Simulation summary

defect chalcopyrite CdGa2Te4 (I-4) by the Wannier-Mott model (on r2SCAN's masses and permittivity) => Wannier-Mott exciton radius 45.3 angstrom, exciton binding energy Eb (Wannier–Mott model) 0.019 eV